Calculations on Ge2SiN4 (space group Pm) with GGA-PBEsol yield an effective mass of electrons of 0.33 m₀.

Calculations on Al<sub>2</sub>SiO<sub>5</sub> (space group Pnnm) with mBJ yield an effective mass of electrons of 0.48 m₀.

Calculations on Y<sub>3</sub>AlO<sub>6</sub> (space group R3) with GGA-PBEsol yield an effective mass of electrons of 0.54 m₀.

Calculations on GaAl<sub>2</sub>BN<sub>4</sub> (space group P3m1) with GGA-PBE yield an effective mass of electrons of 0.34 m₀.

Calculations on Cs<sub>4</sub>CdNi<sub>3</sub>F<sub>12</sub> (space group R-3m) (+3.6% (0001) biaxial strain, out-of-plane dimension fixed) with r²SCAN (remark: doubtful) yield an effective mass of electrons of 7.06 m₀.

With LAK, we obtain for ordered ZrSi<sub>0.5</sub>Ge<sub>0.5</sub>O<sub>4</sub> (space group Imm2) an effective mass of electrons of 0.57 m₀.

Calculations on ordered Si<sub>0.5</sub>Ge<sub>0.5</sub> (space group P2<sub>1</sub>/m) (-2% equibiaxial strain in (001)) with r²SCAN yield an effective mass of electrons of 0.29 m₀.

Calculations on InAl3As4 (space group P-43m) (+2.25% uniaxial strain along [001]) with GGA-PBEsol yield an effective mass of electrons of 0.08 m₀.

With r²SCAN, we obtain for ordered CuI<sub>0.25</sub>Cl<sub>0.75</sub> (space group P-43m) an effective mass of electrons of 0.26 m₀.

With GGA-PBEsol, we obtain for BaSr<sub>2</sub>Zr<sub>3</sub>O<sub>9</sub> (space group P-3m1) an effective mass of electrons of 0.48 m₀.

With WC, we obtain for HfAsI (space group P3m1) an effective mass of electrons of 0.46 m₀.

Calculations on BiSbTe<sub>3</sub> (space group C2) with GGA-PBE yield an effective mass of electrons of 0.29 m₀.